Simulation summary

Formula	Symmetry	System	Theory	Remark	Result
(110)-oriented CuNiY surface	Pmma, no. 51	9.4 Å thin film	HSE06	doubtful	density of states within about 0.2 eV of the Fermi level 0.430 states/eV per atom
(0001)-oriented hcp Ca surface	-	16.0 Å thin film	optB86b-vdW	-	density of states within about 0.2 eV of the Fermi level 1.415 states/eV per atom
(112̄0)-oriented Ga₂IrBa surface	R3̄m, no. 166	8.6 Å thin film	HSE06	-	density of states within about 0.2 eV of the Fermi level 0.549 states/eV per atom
(100)-oriented Au₂GdSi₂ surface	I4/mmm, no. 139	4.2 Å thin film	r2SCAN	-	density of states within about 0.2 eV of the Fermi level 0.304 states/eV per atom; spin polarisation near the Fermi level 6.57 %; largest spin moment on one atom 7.136 μB
(110)-oriented Rh₅Y₄Ca surface	P4/mmm, no. 123	7.2 Å thin film	r2SCAN	-	density of states within about 0.2 eV of the Fermi level 0.670 states/eV per atom
Ta2MoFe	Fm-3m	(110) surface, 6.6 Å film	PBEsol	doubtful	density of states within about 0.2 eV of the Fermi level 1.064 states/eV per atom
Ga₂Co₄Ca₃	C2/m, no. 12	-	PBEsol	-	density of states within about 0.2 eV of the Fermi level 0.569 states/eV per atom; spin polarisation near the Fermi level -8.73 %; largest spin moment on one atom 1.138 μB
InSn3	I4/mmm	(100) surface, 7.0 Å film	PBEsol	doubtful	density of states within about 0.2 eV of the Fermi level 0.675 states/eV per atom